Q: What does BEEF-vdW on rev-vdW-DF2 geometries give for an ordered monolayer of the carboxylic acid C11H5F17O2 (R-COOH → RCOO* + ½ H2, R = 1H,1H,2H,2H-perfluorodecyl) on theta-TaN(0001) terminated by Ta (molecular coverage 2.69 nm⁻², 1 per periodic cell) (remark: this kind of calculation missed its lab check; such changes were mostly too negative; a carboxylate has bent over, and binds through its carbon too)?
A: The work function shift ΔΦ on coating is -0.96 eV.

Q: What does BEEF-vdW on rev-vdW-DF2 geometries give for an ordered monolayer of the alkyne C14H26 (R-C≡CH → RCC* + ½ H2, R = dodecyl) on clean Au(111) (molecular coverage 5.49 nm⁻², 2 per periodic cell) (remark: this kind of calculation missed its lab check; such changes were mostly too negative; without the herringbone reconstruction)?
A: The work function shift ΔΦ on coating is -2.05 eV.

Q: What does BEEF-vdW on rev-vdW-DF2 geometries give for an ordered monolayer of the phosphonic acid C2H7O3P (R-PO(OH)2 → RPO3H* + H*, R = ethyl, H* on a surface anion) on pristine GaN(10-10) (molecular coverage 4.06 nm⁻², 2 per periodic cell) (remark: this kind of calculation missed its lab check; such changes were mostly too negative; protons moved, so the layer isn't quite the equation's product)?
A: The coating-induced work function change Δφ from the vacuum level shift under flat-band conditions is 0.60 eV.

Q: What does r2SCAN+rVV10 on rev-vdW-DF2 geometries give for an ordered monolayer of the phosphonic acid C11H23O3P (R-PO(OH)2 → RPO3H* + ½ H2, R = undec-10-enyl) on clean Ag(111) (molecular coverage 4.63 nm⁻², 1 per periodic cell) (remark: this kind of calculation missed its lab check; such changes were mostly too negative)?
A: The work function shift ΔΦ on coating is -0.35 eV.

Task: estimate the BEEF-vdW on rev-vdW-DF2 geometries result for an ordered monolayer of the thiol C11H25NS (R-SH → RS* + ½ H2, R = 11-aminoundecyl) on bare Mo(110) (3.58 molecules per nm², 1 per cell) (remark: this kind of calculation missed its lab check; such changes were mostly too negative).
Answer: work function shift ΔΦ on coating -2.22 eV

Q: What does rev-vdW-DF2 give for an ordered monolayer of the alkyne C8H6 (R-C≡CH → RCC* + ½ H2, R = phenyl) on clean Cu(100) (molecular coverage 3.94 nm⁻², 2 per periodic cell) (remark: this kind of calculation missed its lab check; such changes were mostly too negative)?
A: The work function shift ΔΦ on coating is -1.35 eV.

Task: estimate the rev-vdW-DF2 result for an ordered monolayer of the phosphonic acid C18H39O3P (R-PO(OH)2 → RPO3* + H2, R = octadecyl) on clean Ni(111) (molecular coverage 4.81 nm⁻², 1 per periodic cell) (remark: this kind of calculation missed its lab check; such changes were mostly too negative).
Answer: work function shift ΔΦ on coating -1.24 eV

Task: estimate the r2SCAN+rVV10 on rev-vdW-DF2 geometries result for an ordered monolayer of the amine C18H39N (R-NH2 → RNH2*, R = octadecyl) on bare Ir(111) (4.49 molecules per nm², 2 per cell) (remark: this kind of calculation missed its lab check; such changes were mostly too negative).
Answer: work function shift ΔΦ on coating -3.49 eV

Task: estimate the r2SCAN+rVV10 on rev-vdW-DF2 geometries result for an ordered monolayer of the carboxylic acid C12H22O2 (R-COOH → RCOO* + ½ H2, R = undec-10-enyl) on bare NiAl(110) (4.33 molecules per nm², 1 per cell) (remark: this kind of calculation missed its lab check; such changes were mostly too negative).
Answer: work function shift ΔΦ on coating -1.63 eV

Q: What does BEEF-vdW on rev-vdW-DF2 geometries give for an ordered monolayer of the carboxylic acid C19H38O2 (R-COOH → RCOO* + H*, R = octadecyl, H* on a surface anion) on adsorbate-free wurtzite-structure ZnO(10-10) (molecular coverage 4.47 nm⁻², 3 per periodic cell) (remark: this kind of calculation missed its lab check; such changes were mostly too negative)?
A: The coating-induced work function change Δφ from the vacuum level shift under flat-band conditions is -0.44 eV.

Q: What does r2SCAN+rVV10 on rev-vdW-DF2 geometries give for an ordered monolayer of the sulfonic acid C8H18O3S (R-SO3H → RSO3* + ½ H2, R = octyl) on bare Ta(110) (3.72 molecules per nm², 2 per cell) (remark: this kind of calculation missed its lab check; such changes were mostly too negative; its size may be too small, as electrons may leak into the layer)?
A: The work function shift ΔΦ on coating is -3.52 eV.

Q: What does BEEF-vdW on rev-vdW-DF2 geometries give for an ordered monolayer of the alcohol C8H18O (R-OH → RO* + H*, R = octyl, H* on a surface anion) on bare monoclinic ZrO2(001) (2.48 molecules per nm², 2 per cell) (remark: this kind of calculation missed its lab check; such changes were mostly too negative; the surface may rebuild to a lower form)?
A: The coating-induced work function change Δφ from the vacuum level shift under flat-band conditions is -0.92 eV.

Q: What does rev-vdW-DF2 give for an ordered monolayer of the amine C8H19N (R-NH2 → RNH2*, R = octyl) on bare TiC(100) (4.29 molecules per nm², 2 per cell) (remark: this kind of calculation missed its lab check; such changes were mostly too negative)?
A: The work function shift ΔΦ on coating is -2.17 eV.

Task: estimate the r2SCAN+rVV10 on rev-vdW-DF2 geometries result for an ordered monolayer of the alcohol C12H26O (R-OH → RO* + H*, R = dodecyl, H* on a surface anion) on bare α-Al2O3(1-102) (4.11 molecules per nm², 1 per cell) (remark: this kind of calculation missed its lab check; such changes were mostly too negative).
Answer: coating-induced work function change Δφ from the vacuum level shift under flat-band conditions -0.46 eV

Task: estimate the BEEF-vdW on rev-vdW-DF2 geometries result for an ordered monolayer of the thiol C11H25NS (R-SH → RS* + ½ H2, R = 11-aminoundecyl) on clean Rh(111) (molecular coverage 4.02 nm⁻², 1 per periodic cell) (remark: this kind of calculation missed its lab check; such changes were mostly too negative).
Answer: work function shift ΔΦ on coating -2.35 eV

Q: What does rev-vdW-DF2 give for an ordered monolayer of the phosphonic acid C4H11O3P (R-PO(OH)2 → RPO3H* + H*, R = butyl, H* on a surface anion) on pristine RuO2(110) (molecular coverage 5.1 nm⁻², 2 per periodic cell) (remark: this kind of calculation missed its lab check; r2SCAN+rVV10's magnetism here may be an artefact; such changes were mostly too negative; not every molecule is bonded to the surface; a proton has passed between the heads, so the equation gives their average form; without spin, though the layer may be magnetic)?
A: The work function shift ΔΦ on coating is -0.58 eV.

Task: estimate the r2SCAN+rVV10 on rev-vdW-DF2 geometries result for an ordered monolayer of the sulfonic acid C18H38O3S (R-SO3H → RSO3* + H*, R = octadecyl, H* on a surface anion) on adsorbate-free hexagonal-phase La2O3(0001) (molecular coverage 3.74 nm⁻², 2 per periodic cell) (remark: this kind of calculation missed its lab check; such changes were mostly too negative; includes a rearrangement of the surface).
Answer: coating-induced work function change Δφ from the vacuum level shift under flat-band conditions -0.20 eV

Task: estimate the rev-vdW-DF2 result for an ordered monolayer of the thiol C18H38S (R-SH → RS* + H*, R = octadecyl, H* on a surface anion) on pristine (110) surface of rutile GeO2 (molecular coverage 2.8 nm⁻², 1 per periodic cell) (remark: this kind of calculation missed its lab check; sensitive to the slab's thickness; such changes were mostly too negative).
Answer: coating-induced work function change Δφ from the vacuum level shift under flat-band conditions -1.75 eV

Task: estimate the rev-vdW-DF2 result for an ordered monolayer of the alkyne C20H38 (R-C≡CH → RCC* + ½ H2, R = octadecyl) on bare Al(111) (3.63 molecules per nm², 1 per cell) (remark: this kind of calculation missed its lab check; such changes were mostly too negative; a thicker slab binds a little more weakly).
Answer: work function shift ΔΦ on coating -1.22 eV

Task: estimate the rev-vdW-DF2 result for an ordered monolayer of the amine C6H7N (R-NH2 → RNH2*, R = phenyl) on clean Re(0001) (molecular coverage 5.08 nm⁻², 2 per periodic cell) (remark: this kind of calculation missed its lab check; such changes were mostly too negative; not every molecule is bonded to the surface).
Answer: work function shift ΔΦ on coating -1.90 eV

Q: What does BEEF-vdW on rev-vdW-DF2 geometries give for an ordered monolayer of the alkyne C12H5F17 (R-C≡CH → RCC* + ½ H2, R = 1H,1H,2H,2H-perfluorodecyl) on clean Co(0001) (molecular coverage 3.81 nm⁻², 2 per periodic cell) (remark: this kind of calculation missed its lab check; such changes were mostly too negative)?
A: The work function shift ΔΦ on coating is 0.96 eV.

Q: What does rev-vdW-DF2 give for an ordered monolayer of the phosphonic acid C6H6F9O3P (R-PO(OH)2 → RPO3H* + ½ H2, R = 1H,1H,2H,2H-perfluorohexyl) on pristine TiN(100) (molecular coverage 2.8 nm⁻², 1 per periodic cell) (remark: this kind of calculation missed its lab check; such changes were mostly too negative)?
A: The work function shift ΔΦ on coating is 0.50 eV.

Task: estimate the optB88-vdW on rev-vdW-DF2 geometries result for an ordered monolayer of the amine C12H27N (R-NH2 → RNH2*, R = dodecyl) on clean Ti(0001) (molecular coverage 5.39 nm⁻², 2 per periodic cell) (remark: this kind of calculation missed its lab check; r2SCAN+rVV10's magnetism here may be an artefact; such changes were mostly too negative; noisy by about 0.05 eV; without spin, though the layer may be magnetic; its size may be too small, as electrons may leak into the layer).
Answer: work function shift ΔΦ on coating -2.91 eV

Task: estimate the r2SCAN+rVV10 on rev-vdW-DF2 geometries result for an ordered monolayer of the amine C8H19N (R-NH2 → RNH2*, R = octyl) on pristine MgO(100) (molecular coverage 3.79 nm⁻², 1 per periodic cell) (remark: this kind of calculation missed its lab check; such changes were mostly too negative).
Answer: coating-induced work function change Δφ from the vacuum level shift under flat-band conditions -1.37 eV

Task: estimate the BEEF-vdW on rev-vdW-DF2 geometries result for an ordered monolayer of the phosphonic acid C12H27O3P (R-PO(OH)2 → RPO3* + H2, R = dodecyl) on bare Pt(111) (3.75 molecules per nm², 1 per cell) (remark: this kind of calculation missed its lab check; such changes were mostly too negative).
Answer: work function shift ΔΦ on coating -1.20 eV

Q: What does optB88-vdW on rev-vdW-DF2 geometries give for an ordered monolayer of the carboxylic acid C5H10O2 (R-COOH → RCOO* + ½ H2, R = butyl) on clean Ru(10-10) (molecular coverage 4.36 nm⁻², 1 per periodic cell) (remark: this kind of calculation missed its lab check; such changes were mostly too negative; noisy by about 0.05 eV)?
A: The work function shift ΔΦ on coating is -1.42 eV.

Q: What does BEEF-vdW on rev-vdW-DF2 geometries give for an ordered monolayer of the phosphonic acid C12H27O3P (R-PO(OH)2 → RPO3H* + ½ H2, R = dodecyl) on bare ZrN(100) (3.82 molecules per nm², 2 per cell) (remark: this kind of calculation missed its lab check; such changes were mostly too negative)?
A: The work function shift ΔΦ on coating is 0.32 eV.

Q: What does r2SCAN+rVV10 on rev-vdW-DF2 geometries give for an ordered monolayer of the sulfonic acid C8H18O3S (R-SO3H → RSO3* + H*, R = octyl, H* on a surface anion) on pristine (110) surface of rutile SnO2 (molecular coverage 4.66 nm⁻², 2 per periodic cell) (remark: this kind of calculation missed its lab check; sensitive to the slab's thickness; such changes were mostly too negative; not every molecule is bonded to the surface)?
A: The coating-induced work function change Δφ from the vacuum level shift under flat-band conditions is -0.77 eV.

Q: What does r2SCAN+rVV10 on rev-vdW-DF2 geometries give for an ordered monolayer of the carboxylic acid C7H5F9O2 (R-COOH → RCOO* + H*, R = 1H,1H,2H,2H-perfluorohexyl, H* on a surface anion) on bare AlN(10-10) (2.16 molecules per nm², 1 per cell) (remark: this kind of calculation missed its lab check; such changes were mostly too negative)?
A: The coating-induced work function change Δφ from the vacuum level shift under flat-band conditions is -0.21 eV.